Simulation summary

Within r2SCAN, Ag2Pb2NpO6 (space group C2/m) is found to have a formation energy per atom of -1.58 eV/atom.

FrCuCl3 (space group C2/c, monoclinic) was studied in r2SCAN+rVV10, where its electron effective mass at 13° from [101] equals 3.0 m₀ and its electron effective mass at 23° from [10−1] equals 22 m₀.